DFT results

[r2SCAN meta-GGA] MoCoNi2 (100) in I4/mmm, 5.2-Å-thick slab: mean nearest-neighbour distance = 2.468 Å, film thickness measured between the outermost atomic centers = 3.758 Å, minimum nearest-neighbour distance = 2.424 Å